formula; space group; case; theory; remark; result
InAl2P2As; I-4m2; (100) surface, 4.0 Å film; HISS; -; calculated band gap 2.99 eV
WPd2; Immm; Va(Pd) (q = 0), cell size N_atoms = 27; HSE06; -; density of states within about 0.4 eV of the Fermi level 0.449 states/eV per atom
pyrochlore lutetium stannate; -; Dy(Lu), 1 of 8 replaced; HSE06; -; "calculated gap between filled and empty levels 4.386 eV; net spin moment of the cell 5 μB; largest spin moment on one atom 4.909 μB"
ordered Cr3Sn0.5Si0.5; Pm-3; -; r2SCAN+rVV10; -; volume 12.3 Å³ per atom
monazite-type bismuth phosphate; -; As(P), 1 of 4 replaced; HSE06; -; substitution energy 4.04 eV
Ba2IrO4; I4/mmm; (001) surface plane, film thickness 13.2 Å; r2SCAN; -; work function 2.16 eV
Sc4RhCo2Zn; R-3m; Ir(Co), dopant: Ir, 12.5%; PBEsol; -; "density of states within about 0.4 eV of the Fermi level 0.571 states/eV per atom; net spin moment of the cell 0.000 μB; largest spin moment on one atom 0.000 μB"
Ca2Pd2Cu; Immm; Va(Pd) (q = 0), 30-atom supercell, referenced to the pure elements; MS-PBEl; doubtful: it includes the strain energy of another functional's geometry; formation energy 1.72 eV
Sr2SiCN4; C2/m; -; r2SCAN; -; "calculated widest gap near the Fermi level 1.796 eV; calculated gap between filled and empty levels 1.796 eV"
FePdSb4; P2_1/c; (010) surface plane, film thickness 6.4 Å; r2SCAN+rVV10; doubtful: the cells may differ in a second way, such as a distortion that only some of them made, so their differences needn't come from the stated change; surface energy 0.90 J/m²
Li3Tl2Br5; C2/m; Va(Li) (q = 0) (4-fold site), cell size N_atoms = 30; r2SCAN; -; "mean outward shift of the defect site's first shell of neighbours 0.130 Å; largest shift of a host atom 0.215 Å"
YNbAsO; P4/nmm; Y(Nb) (q = 0), cell size N_atoms = 32; AM05; -; density of states within about 0.4 eV of the Fermi level 0.426 states/eV per atom
HfZrMoZn; P4mm; neutral Zn vacancy, 32-atom cell, from the pure elements; PET-MAD-S 1.6 (machine-learned potential); -; formation energy 1.73 eV
Zr4AsSe3S2; C2/m; -; SevenNet-0 (machine-learned potential); -; "shear modulus (Hill average) 26.51 GPa; Young's modulus (Hill average) 68.74 GPa; highest zone-centre vibration of the computed cell 284.3 cm⁻¹; energy of mixing from Zr4AsSe5 and Zr4AsS5 in the C2/m structure -3.787 meV/atom; Poisson's ratio (Hill average) 0.297; longitudinal speed of sound in a polycrystal 4.178 km/s"
Ir2Co; C2/m; (100) surface, 18.6 Å film; PBEsol; -; magnetic moment 0.58 μB per atom
CaFeO2Cl; C2/m; neutral Fe vacancy, 30-atom cell; HSE06; not the ground state; "calculated widest gap near the Fermi level 0.792 eV; calculated gap between filled and empty levels 0.792 eV; net spin moment of the cell 22 μB; largest spin moment on one atom 3.942 μB"